DFT results

Formula; Case; Functional; Remark; Result
freestanding monolayer h-BN; one impact of a neutral 5 eV O atom, incident along the surface normal, aim point 0.1 Å from the topmost B, trajectory 0.10 Å from a top B and 1.38 Å from a top N, T = 0 K, depth measured down from the topmost host atom (negative above); r2SCAN molecular dynamics; "the total energy wasn't well conserved; one trajectory, not a mean"; kinetic energy of the substrate at t = 112.4 fs 2.17 eV
amorphous indium-zinc oxide (1:5 In:Zn); "O atom (neighbours Zn at 1.95 Å (which has 4 O), Zn at 1.96 Å (4 O), Zn at 2.17 Å (5 O), In at 2.18 Å (6 O); 3.18 Å from the defect) at an O vacancy holding one H (charge +1; as H on metal; the missing O was bonded to 4 Zn; nearest metals Zn at 1.9 Å, Zn at 2.0 Å, Zn at 2.1 Å, Zn at 3.1 Å and Zn at 3.1 Å)"; LAK ΔSCF on r2SCAN geometries; "not checked against measurements; a learned potential made the glass; without the cell's charged background, about 0.2 eV higher per unit of positive charge"; oxygen 1s core-level binding energy minus its mean value in the film without defects -0.62 eV
Si(111), with one Br on each top Si atom; etch step (*Si)3SiBr + NH3(g) → (*Si)3Si(NH2) + HBr(g) (NH3 replacing Br), 1.15 nm² cell; r2SCAN+rVV10; -; change in perpendicular dipole moment per cell from the starting surface to the end of the step (positive towards the vacuum, any evolved gas removed) 0.09 e Å
hydroxylated (1̄11) surface of monoclinic HfO₂ with 2.3 terminal OH/nm² and 2.3 bridging OH/nm²; "band of the torsion of OH bonded to Hf (mixed with the motion of the slab's own bonds; one mode per cell) at the reacting site before the step O-H* + TiCl4 → O-TiCl3* + HCl, 1.3 nm² surface cell"; r2SCAN+rVV10; "such values missed their lab check in r2SCAN+rVV10; less sure, as it couples to atoms that were held"; harmonic vibrational frequency 552 cm^-1